{"compound": "tetragonal polymorph of ZrO2 (P42/nmc) with titanium replacing 18.8% of the host cations", "system": "stress-free, one quasi-random Zr26Ti6O64 cell", "method": "DFT (PBEsol)", "remark": "not checked against measurements; the tetragonal cell is distorted, and is tetragonal only on average", "orientationally averaged ε_∞": 5.79}
{"compound": "polar orthorhombic (Pca21) ZrO2 with Sc on 9.38% of the cation sites and V on 9.38% of the cation sites", "system": "stress-free, one quasi-random Zr26Sc3V3O64 cell", "method": "DFT-LDA", "remark": "not checked against measurements", "orientationally averaged ε_∞": 5.84}
{"compound": "strontium and tantalum co-doped tetragonal-phase ZrO2 (P42/nmc), at 3.12% and 6.25% of cation sites, respectively", "system": "stress-free, one quasi-random Zr29Ta2SrO64 cell", "method": "DFT-LDA", "remark": "not checked against measurements", "orientationally averaged ε_∞": 5.57}
{"compound": "tetragonal (P42/nmc) ZrO2:Be with Be at a cation-site fraction of 6.25% and compensating V_O at an O-site fraction of 3.12%", "system": "stress-free, one quasi-random Zr30Be2O62 cell", "method": "HSE06 hybrid DFT", "remark": "not checked against measurements; the tetragonal cell is distorted, and is tetragonal only on average", "orientationally averaged ε_∞": 4.52}
{"compound": "dual cation-doped m-Hf0.5Zr0.5O2 (P21/c) with La on 3.12% and Al on 3.12% of cation sites and charge-compensating vacancies on 1.56% of O sites", "system": "stress-free, one quasi-random Hf15Zr15LaAlO63 cell", "method": "r2SCAN+rVV10", "remark": "not checked against measurements", "orientationally averaged ε_∞": 4.68}
{"compound": "Nb,N-codoped t-Hf0.5Zr0.5O2 (P42/nmc) with 6.25% Nb on the cation sublattice and 3.12% N on the anion sublattice", "system": "stress-free, one quasi-random Hf15Zr15Nb2O62N2 cell", "method": "HSE06 hybrid DFT", "remark": "not checked against measurements", "orientationally averaged ε_∞": 4.73}
{"compound": "tetragonal (P42/nmc) Hf0.5Zr0.5O2:B with B at a cation-site fraction of 6.25% and compensating V_O at an O-site fraction of 1.56%", "system": "stress-free, one quasi-random Hf15Zr15B2O63 cell", "method": "r2SCAN meta-GGA", "remark": "not checked against measurements; the tetragonal cell is distorted, and is tetragonal only on average", "orientationally averaged ε_∞": 4.74}
{"compound": "In,Nb-codoped polar orthorhombic ZrO2 (Pca2₁) with 12.5% In and 12.5% Nb on the cation sites", "system": "stress-free, one quasi-random Zr24In4Nb4O64 cell", "method": "HSE06 hybrid DFT", "remark": "not checked against measurements", "orientationally averaged ε_∞": 4.76}
{"compound": "La–Ce co-doped polar o-phase ZrO2 (Pca2_1) with La on 6.25% and Ce on 3.12% of cation sites, compensated by vacancies on 1.56% of O sites", "system": "stress-free, one quasi-random Zr29La2CeO63 cell", "method": "DFT-LDA", "remark": "not checked against measurements", "orientationally averaged ε_∞": 5.53}
{"compound": "ZrO2 in the monoclinic P21/c phase with Ge on 12.5% of cation sites, the dopants occupying adjacent cation planes in turn, planes perpendicular to the polar-phase b axis", "system": "stress-free, Zr28Ge4O64 cell", "method": "DFT-LDA", "remark": "not checked against measurements", "orientationally averaged ε_∞": 5.19}
{"compound": "tetragonal P42/nmc phase of ZrO2 with 6.25% of its cations replaced by Y, one adjacent cation plane after another along the c axis of the polar phase, and 1.56% of its O atoms removed for charge neutrality", "system": "stress-free, Zr30Y2O63 cell", "method": "r2SCAN meta-GGA", "orientationally averaged ε_∞": 5.00}
{"compound": "tetragonal (P42/nmc) ZrO2:Mg with Mg at a cation-site fraction of 3.12% and compensating V_O at an O-site fraction of 1.56%", "system": "clamped to the polar phase's (001) plane at -1% biaxial strain, in its own lowest orientation, one quasi-random Zr31MgO63 cell", "method": "r2SCAN meta-GGA", "remark": "not checked against measurements", "orientationally averaged ε_∞": 5.00}
{"compound": "Al–Sc co-doped polar o-phase ZrO2 (Pca2_1) with Al on 6.25% and Sc on 6.25% of cation sites, compensated by vacancies on 3.12% of O sites", "system": "stress-free, one quasi-random Zr28Al2Sc2O62 cell", "method": "HSE06 hybrid DFT", "remark": "not checked against measurements; the polar phase is strongly distorted; a more distorted form of the stress-free polar phase is lower", "orientationally averaged ε_∞": 4.50}
{"compound": "tetragonal (P42/nmc) Hf0.5Zr0.5O2:Ba with Ba at a cation-site fraction of 3.12% and compensating V_O at an O-site fraction of 1.56%", "system": "clamped to the polar phase's (111) plane at +1% biaxial strain, in its own lowest orientation, one quasi-random Zr16Hf15BaO63 cell", "method": "DFT (PBEsol)", "remark": "not checked against measurements; the tetragonal cell is distorted, and is tetragonal only on average", "orientationally averaged ε_∞": 5.34}
{"compound": "monoclinic (P21/c) ZrO2 with Bi on 18.8% of the cation sites and compensating vacancies on 4.69% of the O sites", "system": "stress-free, one quasi-random Zr26Bi6O61 cell", "method": "DFT (PBEsol)", "remark": "not checked against measurements", "orientationally averaged ε_∞": 5.64}
{"compound": "t-phase (P42/nmc) Hf0.5Zr0.5O2 with Mg dopants on 3.12% of cation sites and both compensating (1.56%) and uncompensated (3.12%) vacancies on the O sublattice", "system": "stress-free, one quasi-random Zr16Hf15MgO61 cell", "method": "r2SCAN+rVV10", "remark": "not checked against measurements; the tetragonal cell is distorted, and is tetragonal only on average; the cell is held, and may deform if free", "orientationally averaged ε_∞": 5.35}